Computed values

- GaAlP$_{2}$ (space group P3m1, no. 156), -1% biaxial strain in the (0001) plane: rev-vdW-DF2 energy relative to the unstrained cell 2.590 meV/atom, mean in-plane stress, positive in tension -1.975 GPa
- lonsdaleite silicon, +2% biaxial strain in the (0001) plane: r2SCAN energy relative to the unstrained cell 11.73 meV/atom, mean in-plane stress, positive in tension 4.521 GPa
- 2H-zinc sulfide, +2.25% biaxial strain in the (0001) plane, other dimensions held: r2SCAN energy relative to the unstrained cell 10.90 meV/atom, mean in-plane stress, positive in tension 3.914 GPa
- GaBP$_{2}$ (space group R3m, no. 160), +2% biaxial strain in the (0001) plane: PET-MAD-S 1.6+D3(BJ) (machine-learned potential) energy relative to the unstrained cell 9.077 meV/atom, mean in-plane stress, positive in tension 4.571 GPa
- ScAlN$_{2}$ (space group P-4m2, no. 115), -1.6% biaxial strain in the (001) plane: r2SCAN+rVV10 energy relative to the unstrained cell 4.021 meV/atom, mean in-plane stress, positive in tension -3.359 GPa
- wurtzite ZnO (space group P63mc), -1.5% biaxial strain in the (0001) plane, other dimensions held: PET-OMAD-S (machine-learned potential) energy relative to the unstrained cell 5.416 meV/atom, mean in-plane stress, positive in tension -5.046 GPa
- KZnSb (space group P-6m2), +4.5% biaxial strain in the (0001) plane: PBEsol energy relative to the unstrained cell 38.64 meV/atom, mean in-plane stress, positive in tension 4.022 GPa
- MgCdS$_{2}$ (space group P3m1, no. 156), +1.5% uniaxial strain along [0001]: PET-OMAD-S+D3(BJ) (machine-learned potential) energy relative to the unstrained cell 0.944 meV/atom, uniaxial stress, positive in tension 0.903 GPa